Computed values

- HCN* -> CH* + N* on PtSi(011) with Si termination, in the b < a < c setting: harmonic transition-state theory on r²SCAN+rVV10//rev-vdW-DF2 (remark: the same calculation in rev-vdW-DF2 missed its lab check on barriers; the surface itself rearranges; a much lower path may exist) log10 of the forward rate constant in s⁻¹ at 200 °C -9.4, log10 of the forward rate constant in s⁻¹ at 300 °C -5.6, log10 of the forward rate constant in s⁻¹ at 400 °C -2.8, log10 of the reaction probability per incident gas molecule at 300 °C -10.6
- the reaction Al(CH3CH(CH2)CH3)2(Me-amd)* → Al(CH3CH(CH2)CH3)(Me-amd)* + CH3CH(CH2)CH3* on Al/Ir-terminated IrAl(110), Me-amd: N,N'-dimethylacetamidinate: harmonic transition-state theory on r²SCAN+rVV10//rev-vdW-DF2 (remark: the same calculation in rev-vdW-DF2 missed its lab check on barriers) log10 of the forward rate constant in s⁻¹ at 200 °C 9.1, log10 of the forward rate constant in s⁻¹ at 300 °C 9.8, log10 of the forward rate constant in s⁻¹ at 400 °C 10.3, log10(k_rev/s⁻¹) at 300 °C, per site at unit coverages 2.6, log10 of the reaction probability per incident gas molecule at 300 °C 0.0
- reaction Ru(dmbd)(CO)3* + O* → Ru(CO)3* + CH3C(CH2)C(CH2)(CH3)O* on Ru(0001) precovered with 5.0 O per nm², 1.59 nm² cell, dmbd: 2,3-dimethylbutadiene: harmonic transition-state theory on RPBE//rev-vdW-DF2 (remark: only an estimate, as no saddle converged; may be too fast, as any rise to the separated fragments isn't counted) log10(k_f/s⁻¹) at 200 °C, per site at unit coverages -19.8, log10(k_f/s⁻¹) at 300 °C, per site at unit coverages -13.5, log10(k_f/s⁻¹) at 400 °C, per site at unit coverages -9.1
- CFC(O)O* dissociation to CC(O)O* + F* at the (111) surface of iridium: harmonic transition-state theory on r²SCAN+rVV10//rev-vdW-DF2 (remark: the same calculation in rev-vdW-DF2 missed its lab check on barriers) log10 of the forward rate constant in s⁻¹ at 200 °C 7.2, log10 of the forward rate constant in s⁻¹ at 300 °C 8.3, log10 of the forward rate constant in s⁻¹ at 400 °C 9.0, log10(k_rev/s⁻¹) at 300 °C, per site at unit coverages 6.9
- CH3NH2* → CH3* + NH2* on Mo(111): harmonic transition-state theory on r²SCAN+rVV10//rev-vdW-DF2 (remark: the same calculation in rev-vdW-DF2 missed its lab check on barriers) log10 of the forward rate constant in s⁻¹ at 200 °C -2.6, log10 of the forward rate constant in s⁻¹ at 300 °C 0.1, log10 of the forward rate constant in s⁻¹ at 400 °C 2.0, log10(k_rev/s⁻¹) at 300 °C, per site at unit coverages -11.0, log10 of the reaction probability per incident gas molecule at 300 °C -4.4
- SiBr2N(CH3)2* → SiBrN(CH3)2* + Br* on the Si-terminated tetragonal MoSi2(112) surface: harmonic transition-state theory on r²SCAN+rVV10//rev-vdW-DF2 (remark: the same calculation in rev-vdW-DF2 missed its lab check on barriers) log10 of the forward rate constant in s⁻¹ at 200 °C 11.3, log10 of the forward rate constant in s⁻¹ at 300 °C 11.6, log10 of the forward rate constant in s⁻¹ at 400 °C 11.7, log10(k_rev/s⁻¹) at 300 °C, per site at unit coverages 9.0
- CH3C(CH2)CH3* + O* → CH3C(CH2)CH2* + OH* step on the (110) surface of W: harmonic transition-state theory on rev-vdW-DF2 (remark: this method missed its lab check on barriers) log10(k_f/s⁻¹) at 200 °C, per site at unit coverages -0.6, log10(k_f/s⁻¹) at 300 °C, per site at unit coverages 1.7, log10(k_f/s⁻¹) at 400 °C, per site at unit coverages 3.3, log10(k_rev/s⁻¹) at 300 °C, per site at unit coverages 5.2
- the reaction Ni(tmeda)(C2H5)Cl* + H* → Ni(tmeda)Cl* + C2H6* on Al/Ni-terminated NiAl(110), tmeda: tetramethylethylenediamine: harmonic transition-state theory on r²SCAN+rVV10//rev-vdW-DF2 (remark: the same calculation in rev-vdW-DF2 missed its lab check on barriers; further bonds break past the saddle) log10(k_f/s⁻¹) at 200 °C, per site at unit coverages 5.8, log10(k_f/s⁻¹) at 300 °C, per site at unit coverages 7.2, log10(k_f/s⁻¹) at 400 °C, per site at unit coverages 8.1, log10(k_rev/s⁻¹) at 300 °C, per site at unit coverages -5.8
- dissociation of adsorbed TiI into adsorbed Ti and adsorbed I on the Si-terminated (111) surface of C54 TiSi2: harmonic transition-state theory on RPBE//rev-vdW-DF2 log10 of the forward rate constant in s⁻¹ at 200 °C 2.8, log10 of the forward rate constant in s⁻¹ at 300 °C 4.7, log10 of the forward rate constant in s⁻¹ at 400 °C 5.9, log10(k_rev/s⁻¹) at 300 °C, per site at unit coverages 13.1
- reaction BC* → B* + C* on Si-terminated IrSi(011) (axes b < a < c): harmonic transition-state theory on r²SCAN+rVV10//rev-vdW-DF2 (remark: the same calculation in rev-vdW-DF2 missed its lab check on barriers; the surface itself rearranges) log10 of the forward rate constant in s⁻¹ at 200 °C -2.5, log10 of the forward rate constant in s⁻¹ at 300 °C 0.2, log10 of the forward rate constant in s⁻¹ at 400 °C 2.1
- reaction RhO(MeCp)* → Rh(MeCp)* + O* on Rh(211): harmonic transition-state theory on rev-vdW-DF2 (remark: this method missed its lab check on barriers) log10 of the forward rate constant in s⁻¹ at 200 °C 11.5, log10 of the forward rate constant in s⁻¹ at 300 °C 11.7, log10 of the forward rate constant in s⁻¹ at 400 °C 11.9, log10(k_rev/s⁻¹) at 300 °C, per site at unit coverages 7.8
- Cl transfer from TiCpCl3* to AlCl2* to form TiCpCl2* and AlCl3* on Al-terminated Al3Ti(110): harmonic transition-state theory on RPBE//rev-vdW-DF2 (remark: the path may rise further; only an estimate, as no saddle converged) log10(k_f/s⁻¹) at 200 °C, per site at unit coverages 8.5, log10(k_f/s⁻¹) at 300 °C, per site at unit coverages 9.2, log10(k_f/s⁻¹) at 400 °C, per site at unit coverages 9.6, log10(k_rev/s⁻¹) at 300 °C, per site at unit coverages 5.6
- the reaction Ti(CH3CH(CH3)O)(NH)* → Ti(CH3CH(CH3)OH)N* on N/Ti-terminated TiN(100): harmonic transition-state theory on r²SCAN+rVV10//rev-vdW-DF2 (remark: the same calculation in rev-vdW-DF2 missed its lab check on barriers) log10 of the forward rate constant in s⁻¹ at 200 °C -12.6, log10 of the forward rate constant in s⁻¹ at 300 °C -8.1, log10 of the forward rate constant in s⁻¹ at 400 °C -5.0, 300 °C reverse rate constant, log10(k/s⁻¹) 11.1
- splitting of adsorbed Ta(NH)F3 into adsorbed TaNF3 and one hydrogen adatom on the nitrogen-terminated (10-11) plane of epsilon-phase TaN: harmonic transition-state theory on RPBE//rev-vdW-DF2 log10 of the forward rate constant in s⁻¹ at 200 °C 1.7, log10 of the forward rate constant in s⁻¹ at 300 °C 3.7, log10 of the forward rate constant in s⁻¹ at 400 °C 5.1, log10(k_rev/s⁻¹) at 300 °C, per site at unit coverages -1.1
- the reaction CCHCHCHCHC* → CCHCHCHCC* + H* on Si-terminated TiSi(210) (axes b < c < a): harmonic transition-state theory on RPBE//rev-vdW-DF2 log10 of the forward rate constant in s⁻¹ at 200 °C 0.0, log10 of the forward rate constant in s⁻¹ at 300 °C 2.3, log10 of the forward rate constant in s⁻¹ at 400 °C 4.0, log10(k_rev/s⁻¹) at 300 °C, per site at unit coverages 6.7
- dissociation of adsorbed AlCl3 into adsorbed AlCl2 and Cl on the Al/Rh-terminated RhAl(110) surface: harmonic transition-state theory on r²SCAN+rVV10//rev-vdW-DF2 (remark: the same calculation in rev-vdW-DF2 missed its lab check on barriers; it probably has a faster way to split) log10 of the forward rate constant in s⁻¹ at 200 °C 13.0, log10 of the forward rate constant in s⁻¹ at 300 °C 13.1, log10 of the forward rate constant in s⁻¹ at 400 °C 13.1, log10(k_rev/s⁻¹) at 300 °C, per site at unit coverages 11.2, log10 of the reaction probability per incident gas molecule at 300 °C 0.0